DFT results

We ran HSE06 on an Al–Au defect pair (AlSi–AuSi) in diamond cubic Si (charge -1, spin 1/2, about Cs symmetry, nucleus: Si with 3 Si at 2.32 to 2.36 Å and 1 Au at 2.36 Å, 4.11 Å from the atom with the most spin) (remark: rough, as it's sensitive to the k-mesh; the isotropic part lacks core polarization) and found that its ²⁹Si HFC Axx (principal value of smallest magnitude) is 23.3 MHz, its intermediate-magnitude principal value of the ²⁹Si hyperfine tensor is 24.4 MHz and its ²⁹Si HF tensor principal value Aii (largest in magnitude) is 28.5 MHz. We ran PW6B95-D3(BJ)//ωB97X-D3(BJ) on the gas-phase oxidative addition MoCp2 + H2O → MoHCp2(OH) (remark: the same calculation in ωB97M-V missed its lab check on transition metals' reaction enthalpies) and found that its reaction enthalpy ΔHr (298 K) is -76.1 kJ mol⁻¹. When tetragonal P42/nmc HfO₂ co-doped with Sc on 12.5% of cation sites and F on 6.25% of anion sites (stress-free, one quasi-random Hf28Sc4O60F4 cell) is calculated with r2SCAN+rVV10 (remark: not checked against measurements; the tetragonal cell is distorted, and is tetragonal only on average), the direction-averaged optical permittivity is 4.58. When V_O near the a-HfO₂/a-InGa₃Zn₂O₈ interface (2.0 Å into the amorphous HfO2 from interface 2, total charge +2, reaction: H in the O vacancy + H on a nearby anion → the vacancy + H2) is calculated with HSE06 (remark: one path at one site in one model; the reactants have a lower arrangement; not checked against measurements), the barrier for the forward reaction is 0.97 eV and the reaction energy is 0.88 eV. When MoBr₄ adsorbate on the silicon-terminated (112) face of tetragonal-phase MoSi₂ is calculated with r2SCAN+rVV10//rev-vdW-DF2 (remark: the same calculation in rev-vdW-DF2 missed its lab check), the adsorption energy, with more negative values meaning stronger binding is -3.01 eV and the formation energy referenced to solid Mo and gas-phase HBr and H₂ is -4.24 eV. We ran HSE06 on interstitial H near the a-SiO₂/a-InGaZnO₄ interface (4.1 Å into the amorphous SiO2 from interface 2, bonded to 1 O at charge +1, bonded to 1 Si at charge -1) (remark: one site in one model; a metastable level; not converged with the cell's size; this method missed its lab check) and found that its Fermi level above the amorphous InGaZnO₄ VBM at which charge states 0 and -1 have equal formation energy is 2.42 eV, its Ec − E(0/-1), amorphous InGaZnO₄ is 0.20 eV, its Fermi level above the amorphous SiO₂ VBM at which charge states 0 and -1 have equal formation energy is 3.30 eV and its Ec − E(0/-1), amorphous SiO₂ is 4.17 eV. We ran ωB97M-V//r2SCAN+rVV10 on the vacancy left by removing a top Ni atom (originally bonded to 5 F) and 2 F on (110) NiF₂ (1.20 nm² cell) (remark: not checked against measurements) and found that its change in energy once the other metal atoms can change sites is -1.17 eV. We ran r²SCAN on a Zn atom (bonded to 4 O; 3.84 Å from the defect) (the lower in shift of 2 such) at an O vacancy holding one H (charge -1; as H on metal; the missing O was bonded to 2 Ga and 1 Zn; nearest metals Ga at 1.8 Å, Zn at 2.0 Å, Ga at 2.4 Å, Zn at 2.5 Å and Zn at 3.1 Å) in amorphous indium gallium zinc oxide with an atomic ratio of In:Ga:Zn = 1:3:6 (remark: not checked against measurements; a learned potential made the glass; it may ionize in a larger cell; metals trap two of the electrons, and in HSE06 such forms are almost never as stable as charge +1; without the cell's charged background, about 0.2 eV higher per unit of positive charge; with the core hole its sign may differ) and found that its initial-state Zn 1s core-level binding energy shift relative to the Zn average in the defect-free film is -0.06 eV and its Zn 1s binding energy shift in the initial-state approximation, relative to the same atom without the defect is 0.03 eV.